Computed values

crystal  symmetry  system  method  ΔE<sub>f</sub> [eV]
Ag3 Ga1 K1 O12 Ta3  R-3  neutral O vacancy defect, O-rich regime  DFT (r2SCAN)  1.19
Li7 N7 Zr4  P3m1  neutral N vacancy defect, N-rich regime  DFT (r2SCAN)  3.68
Ag3 Cs2 Cu3 Ge8 S24 Si6  R3  neutral Ge vacancy defect, Ge-rich regime  r2SCAN+rVV10  2.22
Li2 O16 Sc2 Te1 W3  P2  neutral O vacancy defect, O-rich regime  DFT (r2SCAN)  1.58